{"formula": "CaBe₂Ge₂", "sg": "P4/nmm, tetragonal", "case": "zirconium incorporated on the calcium sublattice, 1 in 8", "xc": "RPBE", "remark": "doubtful: it includes the strain energy of another functional's geometry", "substitution energy [eV]": 0.97}
{"formula": "BaZnOS", "sg": "Cmcm", "case": "Sr substituting for Ba, 1 in 8", "xc": "DFT (r2SCAN)", "substitution energy [eV]": 0.17}
{"formula": "PtCoO2", "sg": "R-3m", "case": "Bi substituting for Co, 1 in 7", "xc": "DFT (r2SCAN)", "remark": "doubtful: it includes the strain energy of another functional's geometry", "substitution energy [eV]": 4.41}
{"formula": "V6FeNi", "sg": "Pm-3", "case": "Cr substituting for Fe, 1 in 4", "xc": "SevenNet-0 (machine-learned potential)", "substitution energy [eV]": 0.23}
{"formula": "HfWO₄", "sg": "Cmmm, orthorhombic", "case": "silicon incorporated on the tungsten sublattice, 1 in 4", "xc": "DFT-PBE", "remark": "doubtful: it includes the strain energy of another functional's geometry", "substitution energy [eV]": -2.35}
{"formula": "tin(IV) nitride (Sn₃N₄)", "sg": "P31c, trigonal", "case": "cerium incorporated on the tin sublattice (site 1 of 2), 1 in 12", "xc": "DFT-PBEsol", "substitution energy [eV]": -2.75}
{"formula": "iron palladium (FePd)", "sg": "R3̄m, rhombohedral", "case": "ruthenium incorporated on the iron sublattice, 1 in 16", "xc": "DFT-PBE", "substitution energy [eV]": 0.61}
{"formula": "Au₂P₃", "sg": "C2/m, monoclinic", "case": "palladium incorporated on the gold sublattice (2-fold site), 1 in 12", "xc": "AM05", "remark": "doubtful: it includes the strain energy of another functional's geometry", "substitution energy [eV]": -0.27}
{"formula": "ordered Ta₃Ge₀.₅Si₀.₅", "sg": "Pm3̄, cubic", "case": "indium incorporated on the silicon sublattice, 1 in 4", "xc": "LAK", "remark": "doubtful: it includes the strain energy of another functional's geometry", "substitution energy [eV]": 1.21}
{"formula": "Sc2Ge2Te5", "sg": "P-3m1", "case": "Al substituting for Ge, 1 in 8", "xc": "rVV10", "substitution energy [eV]": -0.05}
{"formula": "elemental silicon (Si)", "sg": "Ia3̄, cubic", "case": "substitutional gallium, 1 in 32", "xc": "AM05", "remark": "doubtful: it includes the strain energy of another functional's geometry", "substitution energy [eV]": 0.31}
{"formula": "ordered Sn₀.₅Ge₀.₅Se", "sg": "Pmn2₁, orthorhombic", "case": "tellurium incorporated on the selenium sublattice (next to 3 Sn), 1 in 16", "xc": "rev-vdW-DF2", "remark": "doubtful", "substitution energy [eV]": 0.57}
{"formula": "TaMoN", "sg": "P4/nmm", "case": "P substituting for N, 1 in 8", "xc": "LAK", "remark": "doubtful: it includes the strain energy of another functional's geometry", "substitution energy [eV]": 3.39}
{"formula": "SnSSe", "sg": "P3m1, trigonal", "case": "molybdenum incorporated on the tin sublattice (next to 6 S), 1 in 8", "xc": "PET-OMat-S (machine-learned potential)", "remark": "doubtful: it includes the strain energy of another functional's geometry", "substitution energy [eV]": 0.07}
{"formula": "hexagonal WSi2", "sg": "P6222", "case": "Ga substituting for Si, 1 in 18", "xc": "WC", "remark": "doubtful: it includes the strain energy of another functional's geometry", "substitution energy [eV]": 0.22}
{"formula": "Mg3Zn2CdO6", "sg": "P31m", "case": "Cu substituting for Zn, 1 in 6", "xc": "r2SCAN+rVV10", "substitution energy [eV]": 2.76}
{"formula": "ZrMo3Te8", "sg": "Pm", "case": "P substituting for Te (site 3 of 8), 1 in 16", "xc": "r2SCAN+D3(BJ)", "substitution energy [eV]": 0.52}
{"formula": "SnGe₃SSe₃", "sg": "Pm, monoclinic", "case": "bromine incorporated on the selenium sublattice (next to 2 Ge and 1 Sn), 1 in 12", "xc": "DFT-PBE", "remark": "doubtful: it includes the strain energy of another functional's geometry", "substitution energy [eV]": 0.36}
{"formula": "HfTaCN", "sg": "P1, triclinic", "case": "molybdenum incorporated on the hafnium sublattice (site 2 of 3), 1 in 6", "xc": "r2SCAN+SOC", "remark": "doubtful: it includes the strain energy of another functional's geometry", "substitution energy [eV]": 2.36}
{"formula": "HfSnO₄", "sg": "Cmmm, orthorhombic", "case": "fluorine incorporated on the oxygen sublattice (next to 1 Hf and 2 Sn), 1 in 16", "xc": "AM05", "remark": "doubtful: it includes the strain energy of another functional's geometry", "substitution energy [eV]": 0.41}
{"formula": "rhombohedral Al4C3", "sg": "R-3m", "case": "Hg substituting for Al (site 1 of 2), 1 in 16", "xc": "DFT-PBE", "remark": "doubtful: it includes the strain energy of another functional's geometry", "substitution energy [eV]": 5.52}
{"formula": "MoReS₃Te", "sg": "P3m1, trigonal", "case": "selenium incorporated on the tellurium sublattice, 1 in 4", "xc": "DFT-PBE", "remark": "doubtful: it includes the strain energy of another functional's geometry", "substitution energy [eV]": -1.06}
{"formula": "In2GaSb3", "sg": "Cm", "case": "As substituting for Sb (next to 2 Ga and 2 In), 1 in 15", "xc": "PBE+D3", "remark": "doubtful: it includes the strain energy of another functional's geometry", "substitution energy [eV]": -0.14}
{"formula": "TaNbO₅", "sg": "Pm, monoclinic", "case": "zirconium incorporated on the tantalum sublattice, 1 in 4", "xc": "PW91", "remark": "doubtful: it includes the strain energy of another functional's geometry", "substitution energy [eV]": 0.65}
{"formula": "Li₆LaYBi₄", "sg": "P2/m, monoclinic", "case": "selenium incorporated on the bismuth sublattice (next to 2 La, 7 Li and 1 Y), 1 in 8", "xc": "DFT-PBE", "substitution energy [eV]": -1.21}
{"formula": "pyrochlore lanthanum dititanate", "case": "niobium incorporated on the titanium sublattice, 1 in 8", "xc": "DFT-PBEsol", "remark": "doubtful", "substitution energy [eV]": 1.58}
{"formula": "KCNS", "sg": "Pbcm, orthorhombic", "case": "phosphorus incorporated on the nitrogen sublattice, 1 in 8", "xc": "DFT (r2SCAN)", "substitution energy [eV]": 1.77}
{"formula": "HfZrTi2Se8", "sg": "Pmm2", "case": "Nb substituting for Ti (site 1 of 2), 1 in 4", "xc": "DFT (r2SCAN)", "remark": "doubtful: it includes the strain energy of another functional's geometry", "substitution energy [eV]": 1.47}
{"formula": "InGa2AlO6", "sg": "R3", "case": "Cd substituting for Al, 1 in 4", "xc": "LAK", "remark": "doubtful: it includes the strain energy of another functional's geometry", "substitution energy [eV]": 7.29}
{"formula": "xenotime yttrium orthophosphate", "case": "nitrogen incorporated on the oxygen sublattice, 1 in 24", "xc": "SevenNet-0+D3(BJ) (machine-learned potential)", "substitution energy [eV]": 5.14}
{"formula": "ordered Sb₂Se₁.₅Te₁.₅", "sg": "P1̄, triclinic", "case": "chlorine incorporated on the selenium sublattice (6-fold site), 1 in 9", "xc": "PBE+D3(BJ)", "substitution energy [eV]": -0.29}
{"formula": "Sn₃Ge₂Si", "sg": "P3m1, trigonal", "case": "arsenic incorporated on the silicon sublattice, 1 in 4", "xc": "DFT-PBEsol", "remark": "doubtful: it includes the strain energy of another functional's geometry", "substitution energy [eV]": -0.01}